Simulation summary

Ni at the Σ13 (431)[-111] symmetric tilt grain boundary in bcc Mo (one solute atom per 1.01 nm²) was studied in r²SCAN (remark: this method missed its lab check), where its E_seg at the most favorable segregation site, relative to a substitutional site in bulk Mo (negative if bound) equals -1.06 eV.